formula	system	functional	remark	quadrupole coupling C_Q of ¹⁷O [MHz]	field-gradient asymmetry η
low-density amorphous structure of InGaZnO₄ at 4.75 grams per cubic centimetre	O atom (bonded to 3 In and 1 Ga; 2.99 Å from the defect) at interstitial H (charge +1; as a hydroxyl; nearest metals Zn at 2.5 Å, In at 2.6 Å, Zn at 2.6 Å, In at 2.8 Å and In at 3.0 Å)	r2SCAN	such values missed their lab check; a learned potential made the glass	-4.11	0.12